First-principles data

compound & space group & case & functional & remark & result \\
\hline
Ag3InAl2Se6 & I-4 & holes & HSE06 + spin-orbit coupling & - & highest power factor over relaxation time (600 K) 18 ×10¹⁰ W/(m K² s) \\
tetragonal Ba$_{2}$Sr$_{2}$P$_{2}$O & I4/mmm, tetragonal & holes in the valence band & r2SCAN + spin-orbit coupling & The undoped crystal's own electrons and holes change the coefficient by 10 μV/K or more up to 10¹⁸ per cm³ at 900 K, and the second set's often at heavier doping and lower temperature too. Those values hang on the gap, and on giving electrons and holes the same relaxation time. r2SCAN usually makes a gap too narrow. HSE06 gives these bands a gap of 1.19 eV & highest power factor over relaxation time (with a coefficient of at least 100 microvolt per K, 300 K) 7.1 ×10¹⁰ W/(m K² s) \\
rhombohedral ordered Hg$_{0.2}$Cd$_{0.8}$S & R3m, rhombohedral & holes in the valence band & HSE06 + spin-orbit coupling & - & highest power factor over relaxation time (300 K) 6.3 ×10¹⁰ W/(m K² s); highest power factor over relaxation time (600 K) 14 ×10¹⁰ W/(m K² s); highest power factor over relaxation time (900 K) 27 ×10¹⁰ W/(m K² s) \\
tetragonal Ca$_{3}$SnTe$_{4}$ & P4/mmm, tetragonal & holes in the valence band & HSE06 + spin-orbit coupling & - & highest power factor over relaxation time (with a coefficient of at least 100 microvolt per K, 600 K) 16 ×10¹⁰ W/(m K² s) \\
orthorhombic ReP$_{3}$ & Pnma, orthorhombic & mobile electrons & HSE06 + spin-orbit coupling & - & highest power factor over relaxation time (with a coefficient of at least 100 microvolt per K, 300 K) 5.3 ×10¹⁰ W/(m K² s) \\
Ru4Al3B2 & P4/mmm & electrons & HSE06 + spin-orbit coupling & - & highest power factor over relaxation time (300 K) 0.036 ×10¹⁰ W/(m K² s) \\
orthorhombic ordered Sn$_{0.5}$Ge$_{0.5}$Te & Pnma, orthorhombic & holes in the valence band & r2SCAN + spin-orbit coupling & The undoped crystal's own electrons and holes change the coefficient by 10 μV/K or more up to 10¹⁸ per cm³ at 300 K, up to 10¹⁹ at 600 K and up to 10²⁰ at 900 K, and the second set's often at heavier doping and lower temperature too. Those values, of which some even have their sign reversed, hang on the gap, and on giving electrons and holes the same relaxation time. r2SCAN usually makes a gap too narrow. HSE06 gives these bands a gap of 0.47 eV & highest power factor over relaxation time (300 K) 8.0 ×10¹⁰ W/(m K² s); highest power factor over relaxation time (600 K) 17 ×10¹⁰ W/(m K² s); highest power factor over relaxation time (900 K) 24 ×10¹⁰ W/(m K² s) \\
6R-CaGe2 & R-3m & holes & HSE06 + spin-orbit coupling & - & highest power factor over relaxation time (600 K) 2.3 ×10¹⁰ W/(m K² s); highest power factor over relaxation time (900 K) 4.5 ×10¹⁰ W/(m K² s) \\
trigonal Bi$_{4}$SiSe$_{7}$ & P$\bar{3}$m1, trigonal & mobile electrons & r2SCAN + spin-orbit coupling & The undoped crystal's own electrons and holes change the coefficient by 10 μV/K or more up to 10¹⁸ per cm³ at 300 K, up to 10¹⁹ at 600 K and up to 10²⁰ at 900 K, and the second set's often at heavier doping and lower temperature too. Those values hang on the gap, and on giving electrons and holes the same relaxation time. r2SCAN usually makes a gap too narrow. HSE06 gives these bands a gap of 0.22 eV & highest power factor over relaxation time (with a coefficient of at least 100 microvolt per K, 600 K) 5.4 ×10¹⁰ W/(m K² s); highest power factor over relaxation time (with a coefficient of at least 100 microvolt per K, 900 K) 11 ×10¹⁰ W/(m K² s) \\
AuInGeS3 & Cmcm & electrons & r2SCAN + spin-orbit coupling & The undoped crystal's own electrons and holes change the coefficient by 10 μV/K or more up to 10¹⁸ per cm³ at 900 K, and the second set's often at heavier doping and lower temperature too. Those values hang on the gap, and on giving electrons and holes the same relaxation time. r2SCAN usually makes a gap too narrow. HSE06 gives these bands a gap of 1.23 eV & highest power factor over relaxation time (300 K) 17 ×10¹⁰ W/(m K² s); highest power factor over relaxation time (600 K) 46 ×10¹⁰ W/(m K² s); highest power factor over relaxation time (900 K) 74 ×10¹⁰ W/(m K² s) \\
orthorhombic Sr$_{3}$Ga$_{2}$N$_{4}$ & Pnna, orthorhombic & holes in the valence band & r2SCAN + spin-orbit coupling & - & highest power factor over relaxation time (600 K) 18 ×10¹⁰ W/(m K² s) \\
Ag3VSe2S2 & Cmm2 & electrons & HSE06 + spin-orbit coupling & The electrons are so heavy that they may hop rather than move in bands, which the calculation assumes & highest power factor over relaxation time (300 K) 18 ×10¹⁰ W/(m K² s); highest power factor over relaxation time (600 K) 24 ×10¹⁰ W/(m K² s); highest power factor over relaxation time (900 K) 24 ×10¹⁰ W/(m K² s) \\